First-principles data

trigonal CoIrLaO6 (#149) | PBEsol+SOC (remark: doubtful) | magnetization M: 0.20 Bohr magnetons per atom
tetragonal Au3V (#139) | BLYP (remark: not the ground state) | magnetization M: 0.66 Bohr magnetons per atom